Calculations on orthorhombic NbTi₂HfSi₄ in Pmmm, orthorhombic (+1.2% biaxial strain in the (001) plane) with r2SCAN yield a maximum distance from Nb to its first-shell neighbors of 2.933 angstrom and a strain component in the direction normal to (001) of -1.095 %.
Calculations on a free-standing 2D crystal of WS₂ with r2SCAN yield a VBM depth below vacuum of 5.92 eV.
Calculations on hexagonal ReMoS₄ in P-6m2, hexagonal with rev-vdW-DF2 yield a mean density of states in a window of roughly ±0.2 eV centred on EF of 0.570 states/eV per atom, a spin polarisation of the electronic states near the Fermi level of 11.63 % and a highest spin magnetic moment among all atomic sites of 0.314 Bohr magnetons.
With PBE, we obtain for a free-standing 2D crystal of NbAlAs₂I₂ (remark: doubtful) a VBM depth below vacuum of 5.64 eV.